| Formula | Symmetry | Case | Functional | Remark | Result | experimental value |
|---|---|---|---|---|---|---|
| Pt1 Se4 Ta1 | C2/m | at a pressure of 1 GPa | DFT-LDA | - | volume 21 Å³ per atom | - |
| B3 In1 Sb4 | Pmm2 | - | DFT (PBE) | - | density of states within about 0.2 eV of the Fermi level 0.169 states/eV per atom | - |
| As2 Ca1 O6 | P-31m | - | DFT (PBE) | - | elastic constant C33 141.1 GPa; elastic constant C44 45.37 GPa; Poisson's ratio (Hill average) 0.269; longitudinal speed of sound in a polycrystal 6.758 km/s; transverse speed of sound in a polycrystal 3.797 km/s; elastic Debye temperature 549.4 K | - |
| Al3PAs2 | I-4m2 | - | GFN1-xTB (tight binding) | - | shear modulus (Hill average) 31.24 GPa; Young's modulus (Hill average) 81.30 GPa; elastic constant C11 118.0 GPa; elastic constant C12 32.11 GPa; elastic constant C13 54.63 GPa; elastic constant C33 95.24 GPa | - |
| Mn2SnS4 | Cmmm | -2.4% biaxial strain in the (001) plane | r2SCAN meta-GGA | - | largest spin moment on one atom 4.254 μB | - |
| molybdic oxide (MoO3) | - | sheet, strained +1.5% along both in-plane axes | PBE+SOC | - | calculated smallest direct gap 2.725 eV | - |
| Ba3Cr2O7 | Cmce | - | r2SCAN meta-GGA | - | largest spin moment on one atom 1.990 μB | - |
| vacancy-ordered double perovskite cesium hexachlorotitanate | - | - | DFT (PBE) | doubtful | hole mass (harmonic mean over directions) 2.564 m_e | - |
| BC8 germanium | - | - | GFN1-xTB (tight binding) | - | bulk modulus 63 GPa | Ge (Fd-3m): bulk modulus = 77.2 GPa (isothermal) |
| O6 Se1 W1 | P4mm | lattice parameters set to WMoO6 values | DFT-LDA | - | mean distance to the nearest neighbour 1.781 Å; mean distance from the Se site to its 5 nearest neighbours 1.803 Å | - |
| CuPt-ordered In0.5Ga0.5Sb | - | at a pressure of 4 GPa | MACE-MPA-0 (machine-learned potential) | without LO-TO splitting | highest zone-center phonon frequency 214 cm⁻¹ | - |
| ordered Li4Si0.5Ge0.5O4 | Amm2 | uniaxially strained by +0.5% along [010] | DFT (PBE) | - | volume 10 Å³ per atom | - |
| Hf2 Si8 Ta1 Zr1 | C222 | - | PET-OMat-S (machine-learned potential) | - | bulk modulus 140 GPa | - |
| ordered Ga0.5Al0.5As0.5Sb0.5 | R3m | (0001)-plane biaxial strain: +2%, cell clamped out of plane | PET-MAD-S 1.6+D3(BJ) (machine-learned potential) | - | lowest optical phonon at the zone centre (negative if imaginary) 60.76 cm⁻¹ | - |
| ordered Mg0.5Zn0.5Cl2 | C2/m | +1.2% equibiaxial strain in (100) | PBE+D3(BJ) | - | volume 22 Å³ per atom | - |
| ordered PtIn1.5Al0.5 | Cmmm | -1.5% equibiaxial strain in (001) | DFT (PBE) | - | density of states within about 0.4 eV of the Fermi level 0.379 states/eV per atom | - |
| Al1 Ni1 Ti1 | Amm2 | uniaxially strained by +2% along [010] | DFT-LDA | - | density of states within about 0.4 eV of the Fermi level 1.010 states/eV per atom; spin polarisation near the Fermi level 5.07 %; largest spin moment on one atom 0.341 μB; energy relative to the unstrained cell 3.883 meV/atom; uniaxial stress, positive in tension 4.780 GPa | - |
| SiGa | F-43m | - | DFT (PBEsol) | - | formation energy 0.3 eV per atom | - |
| tantalum metal (Ta) | Im-3m | at a pressure of 4 GPa | DFT (PBEsol) | - | density of states within about 0.2 eV of the Fermi level 1.279 states/eV per atom; mean Fermi velocity 6.265 10⁵ m/s; melting point 3335 K | Ta (bcc, Im-3m) at ambient pressure: melting point = 3270 K |
| Co1 Li2 Mn3 O8 | R-3m | uniaxially strained by +3% along [11-20] | DFT (PBE) | - | largest spin moment on one atom 2.265 μB; energy relative to the unstrained cell 5.136 meV/atom; uniaxial stress, positive in tension 5.690 GPa | - |
| H2CoO2 | P-3m1 | +1.6% biaxial strain in the (0001) plane | rev-vdW-DF2 | - | net magnetic moment 0.6 μB per atom | - |
| Sr3HfSnO7 | I4mm | - | DFT (PBEsol) | - | density 6.484 g/cm³; mean distance to the nearest neighbour 2.166 Å; lattice constant a 4.083 Å; lattice constant c 20.64 Å; mean distance from the Sn site to its 6 nearest neighbours 2.042 Å | - |
| Hf1 Se8 Ta1 W2 | P-6m2 | - | PBE+D3(BJ) | - | density of states within about 0.4 eV of the Fermi level 0.307 states/eV per atom | - |
| ordered Mg0.5Zn0.5O | Pmn21 | - | DFT (PBE) | - | lattice constant a 3.302 Å; lattice constant b 5.673 Å; lattice constant c 5.243 Å; density 4.115 g/cm³; mean distance to the nearest neighbour 1.990 Å; shortest distance from O to its first shell of neighbours 1.985 Å | - |
| Mo2 Nb1 S8 W1 | Imm2 | - | PBE+D3(BJ) | - | volume 18 Å³ per atom | - |
| N5 Sc4 Y1 | I4/mmm | uniaxially strained by -1% along [001] | DFT (PBE) | - | density of states within about 0.2 eV of the Fermi level 0.022 states/eV per atom; energy relative to the unstrained cell 1.322 meV/atom; uniaxial stress, positive in tension -3.570 GPa | - |
| SrPbNd4O8 | Amm2 | +3% biaxial strain in the (010) plane | DFT (PBE) | doubtful: the reference from which the result counts may be unsound | energy relative to the unstrained cell -2.246 meV/atom | - |
| Cl6 Cs1 Pt1 Rb1 | F-43m | - | DFT (PBEsol) | - | volume 28 Å³ per atom | - |
| Bi8 Te9 | R-3m | -1% equibiaxial strain in (0001) | GFN1-xTB (tight binding) | - | energy relative to the unstrained cell 0.899 meV/atom; mean in-plane stress, positive in tension -0.481 GPa | - |
| As5 In6 P1 | P3m1 | - | GFN1-xTB (tight binding) | without LO-TO splitting | highest zone-center phonon frequency 335 cm⁻¹ | - |
| Ge3 Hf1 O8 | P2/m | lattice parameters set to HfTi3O8 values | DFT (PBE) | - | mean distance to the nearest neighbour 1.978 Å; mean distance from the Ge site to its 6 nearest neighbours 1.976 Å | - |
| O7 S1 Zr4 | Pmm2 | - | HSE03 | - | calculated band gap 2.5 eV | - |